First-principles data

LaYCN2O2 [P3m1], at 10 GPa; GW (G0W0@PBE); calculated smallest direct gap 5.229 eV
Cs2Pt3Te4 [Fmmm]; HSE06 hybrid DFT; calculated smallest direct gap 1.976 eV